Computed values

pyrochlore cadmium pyrotantalate by DFT (r2SCAN) → ΔHf -2.52 eV per atom